Simulation summary

Within RPBE//rev-vdW-DF2, the bond scission of adsorbed MoHO<sub>2</sub>F that gives MoO<sub>2</sub>F* and H* on molybdenum (110) is found to have an activation barrier from the adsorbed reactant of 0.18 eV.